Computed values

B20 ruthenium monosilicide (+1.5% (110) biaxial strain) was studied in RPBE, where its energy relative to the unstrained cell equals 7.031 meV/atom and its mean in-plane stress, positive in tension equals 5.498 GPa.